Simulation summary

Nb3Rh2Cu2Al (Pmm2) | r2SCAN | electronic density of states near the Fermi level (within about 0.4 eV): 0.683 states/eV per atom
PdAu7 (Fm-3m, #225) | OFR2 | electronic density of states near the Fermi level (within about 0.4 eV): 0.299 states/eV per atom
Zn2CuAg (Imma) | r2SCAN | incompressibility: 116 GPa
Y2Rh3Au (R-3m, #166), palladium replacing gold, 1 in 4 | PET-MAD-S 1.6 (machine-learned potential) | substitution energy: -0.11 eV
Y6Si2CI6 (C2/m) | HSE06+D3(BJ) | theoretical bandgap energy: 0.79 eV
LiMgCl2Br (P21/m, #11), (010)-oriented surface, 11.3 Å film | r2SCAN+D3(BJ) | EA: 1.85 eV
Cr2Te2BrI (Pmm2, #25), 2D form, 1 layer | r2SCAN+D3(BJ) | formation energy: -0.69 eV atom⁻¹
HfTi2Si2 (P4/mbm, #127), (101)-oriented surface, 9.0 Å film | PBEsol | electronic density of states near the Fermi level (within about 0.2 eV): 0.899 states/eV per atom